Computed values

1. amorphous InGaZnO4 of low density (5.53 g/cm³), Ga atom (bonded to 4 O; 2.60 Å from the defect) at interstitial H (charge -1; as H on metal; nearest metals Ga at 1.5 Å, Ga at 2.5 Å, Ga at 2.6 Å, Zn at 3.2 Å and Ga at 3.4 Å): HSE06 on r2SCAN geometries (remark: such values missed their lab check; a learned potential made the glass; usually not the lowest form at this charge; includes a lasting rearrangement of the glass) ⁷¹Ga quadrupole coupling C_Q (eQV_zz/h) -9.9 MHz